[PBEsol] cubic AlKRb₂F₆ (Fm3̄m, no. 225): calculated density = 3.564 g/cm^3, mean nearest-neighbour distance = 2.148 Å, lattice parameter a = 8.681 Å, avg. NN distance at the K site (6 neighbors) = 2.513 Å [measured: density = 3.554 g/cm³ (elpasolite, single crystal, 293 K, X-ray density, single-crystal X-ray diffraction), a = 8.689 Å (elpasolite, single crystal, 293 K, single-crystal X-ray diffraction)]
[HSEsol] HfS₂, 2D form, uniaxially strained by +1% along a shortest lattice vector: computed Eg (direct) = 2.855 eV